We ran r2SCAN on P replacing N adjacent to a Ga self-interstitial (P_N–Ga_i) in gallium nitride (net spin 0 μB at charge +3 and 1 μB at charge +2, in a metastable form at charge +3) (remark: one charge is never the lowest (negative U); such energies were too low in their lab check) and found that its vertical emission energy for radiative capture of an electron by the defect in charge state +3 is 0.48 eV, its vertical optical ionization energy, electron to the conduction band, initial charge state +2 is 1.88 eV, its vertical optical emission energy, defect to valence band, charge +2 before capture is 0.48 eV and its optical ionization energy (vertical) for hole detrapping from charge +3 is 1.89 eV.
When N replacing C adjacent to a C monovacancy (N_C–V_C) in 4H-silicon carbide (on the hexagonal site of C and the quasi-cubic site of C, net spin 1 μB at charge 0 and 0 μB at charge -1) is calculated with DD-r²SCAN (remark: such values missed their lab check), the vertical emission energy for radiative capture of an electron by the defect in charge state 0 is 0.69 eV, the vertical optical ionization energy, electron to the conduction band, initial charge state -1 is 1.74 eV, the vertical optical emission energy, defect to valence band, charge -1 before capture is 1.76 eV and the optical ionization energy (vertical) for hole detrapping from charge 0 is 2.81 eV.
When As replacing O (As_O) in α-alumina [R-3c] (net spin 0 μB at charge +5 and 1 μB at charge +4) is calculated with HSE06 (remark: it has rearranged away from the named sites; an unsure charge correction; such energies were too low in their lab check), the vertical emission energy for radiative capture of an electron by the defect in charge state +5 is 4.63 eV, the vertical optical ionization energy, electron to the conduction band, initial charge state +4 is 7.17 eV, the vertical optical emission energy, defect to valence band, charge +4 before capture is 0.94 eV and the optical ionization energy (vertical) for hole detrapping from charge +5 is 3.49 eV.
We ran r2SCAN on Sb replacing Ga (Sb_Ga) in β-gallium oxide [C2/m] (on the Ga site with 6 O neighbours at a mean 2.00 Å, net spin 0 μB at charge +2 and 1 μB at charge +1) (remark: one charge is never the lowest (negative U); the host also self-traps holes; such energies were too low in their lab check) and found that its vertical optical emission energy, defect to valence band, charge +1 before capture is 1.64 eV.